DFT results

At the PET-OMat-S (machine-learned potential) level, Ba4Sr3CaBi4 (space group I-42m) (remark: doubtful: the cell and its end members may not have kept one structure) shows an energy of mixing from BaCaBi and BaSrBi in the P4/nmm structure of 2.703 meV/atom.